r²SCAN predicts that In3Pd(112) surface [Cmcm] (remark: perhaps lowered by a distortion) has a surface energy of 0.64 J/m2.